DFT results

Q: What does r2SCAN on HSE06 geometries give for the F(O)–N(O) pair in HfZrO4 (hafnium zirconium oxide) (Pc, No. 7) (polar orthorhombic phase, Hf and Zr in alternating (001) planes, charge state -1, S = 1/2, at the O site with 1 Hf and 2 Zr neighbours (mean 2.11 Å) and the O site with 2 Hf and 2 Zr neighbours (mean 2.19 Å), approximate C1 symmetry)?
A: The integrated spin density summed over all F sites is 0.02 electrons, the integrated spin density summed over all Hf sites is 0.14 electrons, the integrated spin density summed over all N sites is 0.00 electrons, the integrated spin density summed over all O sites is 0.28 electrons and the integrated spin density summed over all Zr sites is 0.56 electrons.